Simulation summary

We ran r2SCAN meta-GGA on Sr<sub>8</sub>AgZn<sub>2</sub> (Cm, #8) and found that its NN Sr–Zn separation is 3.23 angstrom and its NN Sr–Ag separation is 3.32 angstrom.
When B2 cobalt aluminide is calculated with r2SCAN meta-GGA, the NN Co–Al separation is 2.45 angstrom.
We ran r2SCAN meta-GGA on CsBa(BH<sub>4</sub>)<sub>3</sub> (P2<sub>1</sub>2<sub>1</sub>2, #18) and found that its NN B–H separation is 1.21 angstrom, its NN Ba–H separation is 2.63 angstrom and its NN Cs–H separation is 3.05 angstrom.
When TiNi<sub>6</sub>Al (P4/mmm, #123) is calculated with r2SCAN meta-GGA, the NN Ni–Al separation is 2.49 angstrom, the shortest Ni–Ni distance is 2.49 angstrom and the NN Ti–Ni separation is 2.52 angstrom.
We ran r2SCAN+rVV10 on NaTlSe (Pnma) and found that its NN Na–Se separation is 2.83 angstrom and its NN Tl–Se separation is 3.00 angstrom.
We ran r2SCAN meta-GGA on NdCrGe<sub>3</sub> (P6<sub>3</sub>/mmc, #194) and found that its shortest Ge–Ge distance is 2.54 angstrom, its NN Cr–Ge separation is 2.55 angstrom and its NN Nd–Ge separation is 3.09 angstrom.
We ran r2SCAN meta-GGA on Y2ScCu4Si4 (Immm) and found that its NN Cu–Si separation is 2.40 angstrom, its NN Sc–Si separation is 2.85 angstrom and its NN Y–Cu separation is 2.90 angstrom.
When Ba<sub>2</sub>Pd<sub>2</sub>Al (C2/c, #15) is calculated with r2SCAN meta-GGA, the NN Pd–Al separation is 2.57 angstrom and the NN Ba–Pd separation is 3.30 angstrom.